Computed values

We ran B3PW91 on In2Al4As5Sb (P3m1) (at 2 GPa) and found that its calculated band gap is 1.61 eV.
When As1 H1 Sr1 (R3m, rhombohedral) (+0.75% biaxial strain in the (0001) plane) is calculated with B1WC, the calculated lowest direct band-gap energy E_dir is 2.384 eV and the median optical transition energy E_med is 5.373 eV.
We ran HSE06+D3(BJ) on C₂H₆Ca (P2₁/c, monoclinic) and found that its calculated band gap is 4.56 eV.
We ran r2SCAN meta-GGA on ScTi2Cr3 (P4/mmm) (+1.2% biaxial strain in the (001) plane) (remark: doubtful) and found that its net magnetic moment μ is 0.13 μ_B/atom.
We ran r2SCAN+rVV10 on Al1 La1 O6 Sc1 Y1 (R3, rhombohedral) (-1% uniaxial strain along [11-20]) and found that its calculated lowest direct band-gap energy E_dir is 4.913 eV.
We ran r2SCAN+rVV10 on NiPd2Sn4 (Cm) (remark: doubtful: it includes the strain energy of another functional's geometry) and found that its enthalpy of formation is -0.37 eV/atom.
We ran DFT (PBEsol) on Cu2 Ge1 Sb2 Sc2 Si1 (P4̄m2, tetragonal) and found that its enthalpy of formation is -0.46 eV/atom.
We ran HSE06 hybrid DFT on GaNbO₄ (gallium niobate) (C2/m, monoclinic) and found that its calculated band gap is 5.22 eV.